First-principles data

[DFT-LDA] 1T-NiTe2 (P-3m1): electronic density of states near the Fermi level (within about 0.2 eV) = 0.522 states/eV per atom, mean Fermi speed = 6.233 10⁵ m/s
[r2SCAN meta-GGA] ZrGeSi2O8 (No. 10): electron band mass = 0.74 m_0
[DFT (PBE)] sodium indium oxide NaInO2 (No. 166), +2.4% biaxial strain parallel to (0001): electron band mass = 0.25 m_0
[DFT (PBEsol)] magnesium beryllium oxide MgBeO2 (No. 156), +1% axial strain in the [1-100] direction: frequency of the lowest Γ-point optical mode (negative values denote imaginary frequencies) = 215.9 cm-1, average ε∞ = 3.127, static refractive index n(0) averaged over directions = 1.768
[PET-OMat-S (machine-learned potential)] ordered In0.4Ga0.6P (No. 160), -2.25% biaxial strain parallel to (0001): E_strained − E_unstrained = 11.09 meV atom⁻¹, mean in-plane stress (negative in compression) = -3.568 GPa
[DFT-LDA] intermetallic Au2Cu (No. 194) (remark: doubtful: it includes the strain energy of another functional's geometry): formation energy per atom = 0.01 eV/atom
[DFT-LDA] intermetallic MnCo4Ni3 (No. 115), -1% axial strain in the [001] direction: electronic density of states near the Fermi level (within about 0.2 eV) = 1.127 states/eV per atom, spin polarization near the Fermi level = -15.22 %, highest spin moment of any atom = 2.736 μ_B
[DFT (PBE)] Hf2Se3Te (P-3m1) (remark: doubtful: it includes the strain energy of another functional's geometry): formation energy per atom = -1.25 eV/atom